First-principles data

| formula | space group | system | theory | calculated band gap [eV] |
|---|---|---|---|---|
| hexagonal MnCoGe(11-20) surface | P6_3/mmc | 8.2 Å slab | GGA-PBEsol | 0.00 |